rev-vdW-DF2//r²SCAN+rVV10 run on α-cristobalite SiO2(101) with a surface fluorine density of 4.9 nm⁻², etch step (*O)SiF3 + CF2(g) → SiF3-CF2-*O (CF2 inserting into the Si-O back bond; once the site has reacted with 2 HF), lateral cell size: 1.63 nm² (remark: not checked against measurements) finished: adsorption energy of the pre-reaction complex (negative if exothermic) = -0.45 eV, energy of the product state with respect to the non-interacting reactants = -0.99 eV
r²SCAN+rVV10 run on Si(111) with a full layer of F, one on each top Si atom, etch step (*Si)3SiF + H(g) → (*Si)2SiHF + *Si• (H• breaking the Si-Si back bond), in-plane supercell area: 1.15 nm2 (remark: not checked against measurements) finished: adsorption energy of the unreacted molecule (negative = exothermic) = -0.04 eV
rev-vdW-DF2//r²SCAN+rVV10 run on 2×1-reconstructed Si0.5Ge0.5(100) surface, one H per dimer atom, etch step (*Ge)2(*SiH)GeH + HCl(g) → (*Ge)2(*SiH)GeCl + H2(g) (HCl replacing H), in-plane supercell area: 1.22 nm2 (remark: not checked against measurements; one random arrangement of the alloy) finished: adsorption energy of the unreacted molecule (negative = exothermic) = -0.18 eV, reaction energy from the separated reactants to the separated products = -0.73 eV, E(adsorbed products) − E(separated reactants) = -0.78 eV, desorption energy of the gaseous reaction product = 0.05 eV
rev-vdW-DF2//r²SCAN+rVV10 run on Ge(100)-(2×1):SH,H with one SH and one H per dimer and the SH groups aligned along one side of the row, reaction S-H* + Hf(NMe2)4 → S-Hf(NMe2)3* + HNMe2 (first ligand exchange), 1.28 nm² simulation cell (remark: not checked against measurements; the reference surface relaxed to a lower form) finished: precursor-state adsorption energy before reaction (negative = bound) = -0.60 eV, reaction energy from separated reactants to separated products = -1.01 eV, reaction energy excluding product desorption (separated reactants to adsorbed products) = -1.38 eV, energy cost of desorbing the gaseous product from the surface = 0.37 eV
ωB97M-V//r²SCAN+rVV10 run on (0001) surface of β-Si3N4 with 6.0 NH2 nm⁻² and 6.0 NH nm⁻², etch step (*N)2(*NH)Si(NH2) + HF(g) → (*N)(*NH)SiF(NH2) + *NH (HF breaking the Si-N back bond (to *N)), in-plane supercell area: 1.50 nm2 (remark: not checked against measurements) finished: adsorption energy of the unreacted molecule (negative = exothermic) = -0.68 eV